Calculated properties

Crystal  System  Method  Remark  Transition-state energy (relative to the separated reactants) [eV]  Activation barrier (from the adsorbed state) [eV]  Reaction energy (from the separated reactants to the adsorbed products) [eV]
a-SiO2 (4.1 OH/nm²)  reaction [C8H10O2Si]H* + RuO4 → [C8H10O2Si]ORuO2(OH)* at a full inhibitor layer of trimethoxy(phenyl)silane (bound by SiPh(OMe)3 + H* → SiC8H11O2* + CH4O; 2.1 per nm²), 1.45 nm² of surface per supercell  r²SCAN+rVV10  not checked against measurements; one patch of a glass that a learned potential made; the slab has a lower form  0.26  0.79  -1.63